Calculated properties

Q: What does PBE give for Ca<sub>2</sub>TiNbSe<sub>6</sub> [No. 164]?
A: The mean atomic volume is 25.2 Å^3/atom.

Task: estimate the AM05 result for GaAlN<sub>2</sub> [No. 156] (+1% uniaxial deformation along [1-100]).
Answer: electron effective mass m* 0.23 mₑ

Task: estimate the SCAN result for Pb2TiSnO6 [Pmm2].
Answer: calculated band-gap energy 2.33 eV

Q: What does MACE-MPA-0 (machine-learned potential) give for BaSrZr<sub>2</sub>O<sub>6</sub> [No. 25] (+3% uniaxial deformation along [001])?
A: The mean atomic volume is 15.4 Å^3/atom.

Task: estimate the PBE+D3(BJ) result for MoVS<sub>3</sub>Se [No. 156] (+1.5% uniaxial deformation along [1-100]).
Answer: mean transverse strain ε<sub>trans</sub> -0.289 %

Task: estimate the PBEsol+SOC result for SnSi3C4 [P-43m].
Answer: electron effective mass m* 0.60 mₑ

Task: estimate the PBEsol result for V<sub>2</sub>AsPO<sub>8</sub> [No. 82].
Answer: density 2.645 g cm⁻³, average distance from each atom to its closest neighbor 1.678 Å, a-axis lattice constant 7.467 Å, c 15.12 Å and mean distance d<sub>avg</sub> of the 4 nearest atoms from the V site 1.874 Å

Q: What does PBE give for Cu<sub>2</sub>InScO<sub>4</sub> [No. 164]?
A: The calculated E<sub>g</sub>^dir is 0.969 eV.

Task: estimate the PBE result for WRe3 [Pmma].
Answer: electronic density of states near the Fermi level (within about 0.2 eV) 0.850 states/eV per atom

Q: What does PBEsol give for InGaPAs [No. 156] ((0001) in-plane biaxial strain of +2.4%) (remark: doubtful)?
A: The min. optical phonon freq. at Γ (imag. as negative) is 50.79 1/cm.

Task: estimate the PBEsol result for BiAlO3 [P4mm].
Answer: calculated band-gap energy 1.84 eV

Task: estimate the EAM (force field) result for Fe<sub>3</sub>Co<sub>2</sub>Ni<sub>2</sub> [No. 8].
Answer: Voigt–Reuss–Hill shear modulus 49.85 GPa and E<sub>VRH</sub> 135.2 GPa

Task: estimate the PBEsol result for CrTaC2 [R-3m] (spins ferromagnetic).
Answer: magnetic moment per atom 0.40 μB/atom

Q: What does PBEsol give for CSi4 [R-3m]?
A: The density is 2.624 g cm⁻³, the average distance from each atom to its closest neighbor is 2.082 Å, the a-axis lattice constant is 3.491 Å, the c is 44.73 Å and the mean distance d<sub>avg</sub> of the 4 nearest atoms from the C site is 2.043 Å.

Task: estimate the HSE06 result for Ag<sub>2</sub>As<sub>2</sub>SnS<sub>6</sub> [No. 147].
Answer: calculated E<sub>g</sub>^dir 1.263 eV

Task: estimate the rigid-ion Morse (force field) result for Ba<sub>2</sub>ZrTiO<sub>6</sub> [No. 99] ((001) in-plane biaxial strain of +2%) (remark: doubtful).
Answer: mean atomic volume 14.1 Å^3/atom